DFT results

With DFT (r2SCAN), we obtain for Ca$_2$FeO$_3$ (calcium iron oxide) (space group Immm) (on the lattice of Sr2FeO3) a max. atomic spin moment m$_s$ of 3.495 μB.

Calculations on TiVI$_6$ (titanium vanadium iodide) (space group P-31m) (on the lattice of ZrVI6) with r²SCAN+D3(BJ) yield a max. atomic spin moment m$_s$ of 2.519 μB.